First-principles data

RbBiCl2F2 in Cmcm by r2SCAN+rVV10 → magnetic moment 0.00 μB/atom
ThAsBr in Pmmn by r2SCAN+rVV10 → magnetic moment 0.00 μB/atom
hexagonal CaAlSi in #187 by r2SCAN → magnetic moment 0.00 μB/atom
monoclinic SbBO<sub>3</sub> in #14 by r2SCAN → magnetic moment 0.00 μB/atom
orthorhombic BaBe<sub>2</sub>S<sub>3</sub> in #63 by r2SCAN → magnetic moment 0.00 μB/atom
orthorhombic ScRhH<sub>3</sub> in #74 by r2SCAN → magnetic moment 0.00 μB/atom
orthorhombic Li<sub>4</sub>Pt<sub>3</sub>Bi<sub>3</sub> in #44 by r2SCAN → magnetic moment 0.00 μB/atom
tetragonal Sr<sub>2</sub>MgWN<sub>4</sub> in #82 by r2SCAN → magnetic moment 0.00 μB/atom
rhombohedral Li<sub>5</sub>ON in #160 by HSE06+D3 → magnetic moment 0.00 μB/atom
CaSn3GeTe5 in Cm by r2SCAN+rVV10 → magnetic moment 0.00 μB/atom
KIn2 in P6/mmm by r2SCAN → magnetic moment 0.00 μB/atom
orthorhombic Zn<sub>2</sub>TiO<sub>4</sub> in #24 by r2SCAN → magnetic moment 0.00 μB/atom
KTlSn2O3 in Cm by r2SCAN → magnetic moment 0.00 μB/atom
LaAlH6 in R-3m by r2SCAN+rVV10 → magnetic moment 0.00 μB/atom
PbHgS2 in P3m1 by HSE06+D3 → magnetic moment 0.00 μB/atom
rhombohedral Na<sub>8</sub>OF<sub>3</sub> in #166 by PBE → magnetic moment 0.00 μB/atom
trigonal PbUO<sub>2</sub>F<sub>4</sub> in #164 by r2SCAN → magnetic moment 0.00 μB/atom
3R-Nb<sub>2</sub>CS<sub>2</sub> by r2SCAN+rVV10 → magnetic moment 0.00 μB/atom
SrAg3Bi2 in P-3m1 by r2SCAN → magnetic moment 0.00 μB/atom
tetragonal LiBH<sub>4</sub> in #82 by rev-vdW-DF2 → magnetic moment 0.00 μB/atom
Ca2BrCl3 in P21 by r2SCAN+rVV10 → magnetic moment 0.00 μB/atom
hexagonal YIr<sub>3</sub>GaSi in #187 by r2SCAN → magnetic moment 0.00 μB/atom
trigonal BaZn<sub>2</sub>F<sub>6</sub> in #162 by r2SCAN → magnetic moment 0.00 μB/atom
rhombohedral ScZrS<sub>2</sub> in #166 by r2SCAN → magnetic moment 0.00 μB/atom
hexagonal TiMoP<sub>2</sub> in #187 by PBEsol → magnetic moment 0.00 μB/atom
tetragonal NiSc<sub>2</sub>N<sub>2</sub> in #139 by r2SCAN → magnetic moment 0.00 μB/atom
WTeO6 in P21/c by HSE06 → magnetic moment 0.00 μB/atom
Bi2IBr in C2/m by r2SCAN+D4 → magnetic moment 0.00 μB/atom
cubic K<sub>2</sub>SCl<sub>6</sub> in #225 by r2SCAN → magnetic moment 0.00 μB/atom
cubic Ti<sub>4</sub>Nb<sub>11</sub>Cu in #215 by r2SCAN (remark: the magnetic order is undecided) → magnetic moment 0.14 μB/atom
orthorhombic CsI<sub>3</sub>Cl<sub>2</sub> in #38 by r2SCAN+rVV10 → magnetic moment 0.00 μB/atom
monoclinic NdSBr in #14 by r2SCAN+D4 (remark: 4f moments left out) → magnetic moment 0.00 μB/atom